{"formula": "CaCoP2O7", "sg": "P-1", "case": "at 300 K", "xc": "r2SCAN+U", "lattice heat conductivity [W/(m·K)]": 1.9, "lattice thermal conductivity κl in the absence of isotopic disorder [W/(m·K)]": 1.9, "κ_lat (grain size 100 nm) [W/(m·K)]": 1.7, "thermal diffusivity due to phonons [mm²/s]": 0.80, "CV [MJ/(m³ K)]": 2.40, "heat-capacity-weighted anharmonic phonon linewidth as a percentage of frequency": 3.8}
{"formula": "La2MgZnS5", "sg": "Cmc21", "case": "calculated at 300 K", "xc": "r2SCAN", "lattice thermal conductivity κL in the a direction [W/(m·K)]": 3.3, "lattice contribution to the b-axis thermal conductivity [W/(m·K)]": 2.0, "LTC along the c-axis [W/(m·K)]": 2.0}